1. C_i at the asymmetric 22° GB (10 -9 -1 7)/(5 -11 6 7), hcp Ru, 101 sites prescreened with a machine-learned potential, this one at rank 2 from the most stable, 0.84 solute atoms per square nanometre: DFT-r2SCAN (remark: not checked against measurements; the solute changed the boundary's structure; includes a gain of the host's own) solute segregation energy with respect to the most stable solute site in bulk Ru (negative for attraction) -1.80 eV